DFT results

compound & symmetry & system & theory & remark & result \\
\hline
ordered In$_{0.6}$Ga$_{0.4}$N & I-4m2 & - & LDA & doubtful: the gap is so narrow that the bands may be inverted & harmonic average of the effective mass of holes over crystal directions 0.080 m0 \\
magnesium gallium oxide & Pnma & sheared by +2.25% between the [100] and [010] axes & HSE06 & - & calculated VBM–CBM gap 4.83 eV \\
Ni$_{2}$AgAl$_{4}$ & R3m & with the lattice vectors of Ni$_{2}$CuAl$_{4}$ & BEEF-vdW & - & N(E) within ~0.2 eV of E$_{F}$ 0.418 states/eV per atom \\
Ca2Cu3Ga & R-3m & - & SevenNet-l3i5 (machine-learned potential) & - & G$_{Hill}$ 25.01 GPa; Young's modulus (Voigt–Reuss–Hill average) 66.18 GPa; single-crystal elastic constant C11 98.02 GPa; single-crystal elastic constant C12 43.23 GPa; single-crystal elastic constant C13 44.64 GPa; single-crystal elastic constant C33 99.82 GPa \\
LiCoC$_{4}$O$_{4}$ & P-43m & at 8 GPa & PBEsol & - & V/N 14.8 Å³ per atom \\
SrAu$_{2}$B$_{2}$ & Fddd & - & r²SCAN & - & formation enthalpy 0.06 eV atom⁻¹ \\
TaSn$_{2}$SSe$_{5}$ & P3m1 & -2.25% (0001) biaxial strain & rev-vdW-DF2 & - & N(E) within ~0.2 eV of E$_{F}$ 0.265 states/eV per atom; strain energy E$_{s}$ 11.03 meV/atom; average in-plane stress (tensile positive) -3.373 GPa \\
CsAgCdS$_{2}$ & I-4m2 & - & BLYP & - & formation enthalpy -0.80 eV atom⁻¹ \\